Computed values

According to r2SCAN-L, Sr2P2S6 (P21/c) (element: P) has a change of ³¹P's mean shielding with volume of -1.62 ppm per % and a largest ³¹P magnetic shielding span (σ_33 − σ_11) of 33 ppm.